Simulation summary

formula, system, method, remark, result
amorphous gallium zinc oxide with an atomic Ga:Zn ratio of 5:1, "Ga atom (neighbours O at 1.92, 1.96, 1.99 and 2.06 Å; H at 1.60 Å; nearest metal Ga at 2.87 Å; 1.6 Å from the defect) at interstitial H (charge -1; as H on metal; nearest metals Ga at 1.6 Å, Zn at 2.0 Å, Ga at 3.1 Å, Zn at 3.1 Å and Zn at 3.2 Å)", DFT (r2SCAN), such values missed their lab check; a learned potential made the glass; usually not the lowest form at this charge; includes a lasting rearrangement of the glass, nuclear quadrupole coupling constant C_Q of ⁷¹Ga 30.7 MHz; electric-field-gradient (EFG) asymmetry η 0.83
amorphous In-Ga-Zn oxide (In:Ga:Zn = 1:4:1), "Ga atom (bonded to 5 O at 1.85 to 2.00 Å), defect-free, quenched sample 4", r2SCAN with semicore states, such values missed their lab check; a learned potential made the glass, nuclear quadrupole coupling constant C_Q of ⁷¹Ga -8.3 MHz
amorphous In-Ga-Zn oxide (In:Ga:Zn = 1:2:1), "Ga atom (bonded to 4 O; 3.70 Å from the defect) at an O vacancy (charge 0; the missing O was bonded to 1 In and 3 Ga; nearest metals Ga at 1.4 Å, In at 2.0 Å, Ga at 2.3 Å, Ga at 2.6 Å and Ga at 3.5 Å)", DFT (r2SCAN), such values missed their lab check; a learned potential made the glass, nuclear quadrupole coupling constant C_Q of ⁷¹Ga 9.6 MHz; electric-field-gradient (EFG) asymmetry η 0.61
amorphous gallium zinc oxide with an atomic Ga:Zn ratio of 2:1, "Ga atom (bonded to 5 O; 4.00 Å from the defect) at interstitial H (charge -1; as a hydroxyl; nearest metals Zn at 2.3 Å, Ga at 2.4 Å, Ga at 2.5 Å, Zn at 2.6 Å and Ga at 3.3 Å)", HSE06 on r2SCAN geometries, such values missed their lab check; a learned potential made the glass; it may ionize in a larger cell; metals trap two of the electrons, nuclear quadrupole coupling constant C_Q of ⁷¹Ga 10.2 MHz
a-In–Ga–Zn–O with cation ratio In:Ga:Zn = 3:2:1, "Ga atom (bonded to 4 O at 1.81 to 1.91 Å), defect-free, quenched sample 8", LAK on r2SCAN geometries, such values missed their lab check; a learned potential made the glass, nuclear quadrupole coupling constant C_Q of ⁷¹Ga 21.6 MHz
amorphous In-Ga-Zn oxide (In:Ga:Zn = 2:1:3), "Ga atom (neighbours O at 1.82, 1.82, 1.87 and 1.91 Å; nearest metal Ga at 2.89 Å; 2.25 Å from the defect) at interstitial H (charge +1; as a hydroxyl; nearest metals Ga at 2.2 Å, Zn at 2.4 Å, Zn at 2.6 Å, Ga at 2.9 Å and In at 2.9 Å)", LAK on r2SCAN geometries, such values missed their lab check; a learned potential made the glass, nuclear quadrupole coupling constant C_Q of ⁷¹Ga -20.3 MHz; electric-field-gradient (EFG) asymmetry η 0.24
a-In–Ga–Zn–O with cation ratio In:Ga:Zn = 1:3:2, "Ga atom (bonded to 4 O at 1.82 to 1.89 Å) (the lower in coupling of 2 such), defect-free, quenched sample 8", r2SCAN with semicore states, "such values missed their lab check; a learned potential made the glass; the sign means little, as η is near 1", nuclear quadrupole coupling constant C_Q of ⁷¹Ga -23.4 MHz
non-crystalline Ga2O3, "Ga atom (bonded to 4 O at 1.79 to 1.89 Å) (the lower in coupling of 2 such), defect-free, quenched sample 6", LAK on r2SCAN geometries, such values missed their lab check; a learned potential made the glass, nuclear quadrupole coupling constant C_Q of ⁷¹Ga -18.7 MHz
amorphous gallium zinc oxide with an atomic Ga:Zn ratio of 1:1, "Ga atom (bonded to 4 O at 1.81 to 1.93 Å), defect-free, quenched sample 7", r2SCAN with semicore states, such values missed their lab check; a learned potential made the glass, nuclear quadrupole coupling constant C_Q of ⁷¹Ga 18.6 MHz
amorphous indium gallium oxide with an atomic In:Ga ratio of 1:1, "Ga atom (bonded to 4 O; 3.17 Å from the defect) at an O vacancy (charge +2; the missing O was bonded to 3 Ga; nearest metals Ga at 2.0 Å, Ga at 2.2 Å, Ga at 2.3 Å, Ga at 3.2 Å and In at 3.5 Å)", LAK on r2SCAN geometries, "such values missed their lab check; a learned potential made the glass; the sign means little, as η is near 1", nuclear quadrupole coupling constant C_Q of ⁷¹Ga -10.1 MHz
amorphous Ga-Zn oxide (Ga:Zn = 1:2), "Ga atom (bonded to 4 O; 3.19 Å from the defect) at interstitial H (charge +1; as a hydroxyl; nearest metals Zn at 2.4 Å, Zn at 2.4 Å, Zn at 2.4 Å, Ga at 2.6 Å and Zn at 2.8 Å)", DFT (r2SCAN), such values missed their lab check; a learned potential made the glass; includes a lasting rearrangement of the glass, nuclear quadrupole coupling constant C_Q of ⁷¹Ga -18.9 MHz; electric-field-gradient (EFG) asymmetry η 0.41
amorphous indium gallium oxide with an atomic In:Ga ratio of 1:5, "Ga atom (bonded to 5 O at 1.84 to 1.99 Å), defect-free, quenched sample 7", LAK on r2SCAN geometries, such values missed their lab check; a learned potential made the glass, nuclear quadrupole coupling constant C_Q of ⁷¹Ga -10.7 MHz